Calculated properties

With r2SCAN, we obtain for the scandium americium tantalum oxide ScAm2TaO6 in No. 14 an electron effective mass along b of 0.68 m_0, a conduction-band effective mass at 14° from the a axis of 0.83 m_0 and an electron m* at 14° relative to the a–b plane normal of 1.3 m_0. Calculations on BaSn3O4 in P-62c with r2SCAN yield an electron effective mass in the ab plane of 0.53 m_0 and an effective mass of electrons along the crystallographic c axis of 1.1 m_0. With r2SCAN+rVV10, we obtain for the radium gadolinium silver sulfide RaGdAgS3 in No. 12 an electron effective mass along b of 0.34 m_0, an effective mass of electrons along the crystallographic c axis of 0.43 m_0 and an electron effective mass perpendicular to the bc plane of 1.2 m_0. Calculations on the cadmium zirconium tin oxide Cd2ZrSnO6 in No. 146 with r2SCAN yield an electron effective mass in the ab plane of 0.31 m_0 and an effective mass of electrons along the crystallographic c axis of 0.36 m_0. With r2SCAN+rVV10, we obtain for the barium copper protactinium selenide Ba2Cu2PaSe5 in No. 12 an effective electron mass m*e (∥ [10−1]) of 0.46 m_0, an electron effective mass along b of 0.66 m_0 and a me* at 22° from [101] of 1.2 m_0. Calculations on C16H12Cl2OS in No. 4 with r2SCAN+rVV10 yield an electron effective mass along b of 6.5 m_0 and a me* at 9° from [101] of 40 m_0. Calculations on the gadolinium lutetium sulfide GdLuS3 in No. 63 with r2SCAN yield an electron effective mass along the a axis of 0.39 m_0, an effective mass of electrons along the crystallographic c axis of 0.68 m_0 and an electron effective mass along b of 0.83 m_0. With r2SCAN+rVV10, we obtain for C8H20BiCuI5N in No. 2 an electron effective mass at 18° from the normal to the bc plane of 1.3 m_0, a me* at 17° from [11−1] of 3.9 m_0 and a me* at 23° from [011] of 8.6 m_0. With r2SCAN+rVV10, we obtain for C6H6MnN4S2 in P21/c an electron effective mass along the a axis of 6.6 m_0 and an electron effective mass along b of 14 m_0. Calculations on MgGe2VO6 in P21/c with r2SCAN+U yield an electron m* at 2° relative to the a–b plane normal of 0.41 m_0, an electron effective mass along b of 0.48 m_0 and a conduction-band effective mass at 2° from the a axis of 0.50 m_0. Calculations on the cesium iron zirconium selenide CsFeZrSe3 in No. 11 with r2SCAN+rVV10 yield an electron effective mass along b of 0.35 m_0 and an electron effective mass along the a axis of 8.6 m_0. Calculations on the sodium lithium barium bromide NaLiBa2Br6 in No. 14 with r2SCAN+rVV10 yield an electron m* at 5° relative to the a–b plane normal of 0.36 m_0 and an electron mass transverse to that direction of 0.35 m_0. Calculations on the rubidium lanthanum holmium telluride Rb3La2HoTe6 in No. 12 with r2SCAN+rVV10 yield an electron effective mass along b of 0.52 m_0, a conduction-band effective mass at 2° from the a axis of 0.53 m_0 and an electron m* at 2° relative to the a–b plane normal of 0.71 m_0. With r2SCAN+rVV10, we obtain for Na4SrGe2Se6 in No. 5 an electron effective mass at 2° from the normal to the bc plane of 0.58 m_0, an electron effective mass along b of 0.60 m_0 and an electron effective mass at 2° from the c axis of 1.3 m_0. With r2SCAN+U, we obtain for NaTlNiF6 in P-31c an electron effective mass in the ab plane of 0.75 m_0 and an effective mass of electrons along the crystallographic c axis of 0.90 m_0. Calculations on NaAg(NO2)2 in No. 43 with r2SCAN yield an electron effective mass along the a axis of 3.4 m_0, an effective mass of electrons along the crystallographic c axis of 6.5 m_0 and an electron effective mass along b of 15 m_0.